Calculated properties

- CoRuAl2 (P4/mmm, tetragonal): PET-OMat-S (machine-learned potential) volume 12.7 Å³/atom